r²SCAN predicts that a neutral Ba vacancy in BaAg2Al2 (I4/mmm) (25-atom cell) has an average outward displacement of the defect's nearest neighbors of -0.009 angstrom and a largest atomic shift in the host crystal of 0.052 angstrom.
MS-B86bl predicts that Mg3La3Au2In (#189) has an electronic density of states near the Fermi level (within about 0.2 eV) of 0.780 states/eV per atom.
HSE predicts that YMnC2(11-20) (#194) (6.7 Å film) has a magnetic moment of 0.8 μB/atom.
r²SCAN predicts that Sn2GeSi9 (#25) has a lattice parameter a of 3.988 angstrom, a lattice parameter b of 3.989 angstrom and a unit-cell edge length c of 17.00 angstrom.
r²SCAN0 gives orthorhombic BeSiN2 (Pna21) a calculated max. energy gap near EF of 7.661 eV and a calculated energy gap between occupied and unoccupied states of 7.661 eV.
GGA-PBEsol gives a neutral Cu vacancy in LaAgCuZn3 (P-6m2) (36-atom cell, from the pure elements) a ΔEf of 0.8 eV.
WC gives W_Rh^{×} (next to 4 Co, 4 Rh and 4 Ti) in TiWRh3Co3 (#115) (32-atom cell, from the pure elements) (remark: doubtful: it includes the strain energy of another functional's geometry) a ΔEf of 1.6 eV.
GGA-PBEsol gives Pt6CoAl2 (#69) a magnetic moment of 0.2 μB/atom.
TASK gives Ta substituting for Cu in delafossite CuAlO2 (R-3m) (25% Ta) a calculated energy gap between occupied and unoccupied states of 0.000 eV.
HISS predicts that Y6BSe3S2(010) (#12) (17.6 Å film) (remark: doubtful: it includes the strain energy of another functional's geometry) has a surface energy per unit area of 1.0 J/m².
GGA-PBEsol gives La2Zn4Ga3Sn (#115) an electronic density of states near the Fermi level (within about 0.4 eV) of 0.281 states/eV per atom.
r²SCAN+rVV10 gives Ag_Pd in KNaPdSe2 (#36) (1 in 6) a total spin moment per cell of 1 μB and a maximum local spin moment of 0.185 μB.
rev-vdW-DF2 gives a sheet of SrPbZn2O2S2 (P3m1) (1 layer) (remark: doubtful) a CBM depth below vacuum of 6.2 eV.
r²SCAN predicts that Co3B2O6 (#58) (remark: not the ground state) has a maximum local spin moment of 2.665 μB.
r²SCAN gives Zr4AsN2S(11-20) (#187) (6.8 Å film) a work function Φ of 3.3 eV.
r²SCAN+D3(BJ)-ATM+SOC predicts that Au_Zn (next to 4 Ca and 4 Sr) in ordered Sr0.5Ca1.5Zn (#99) (1 in 8) has a ΔE_sub of -1.2 eV.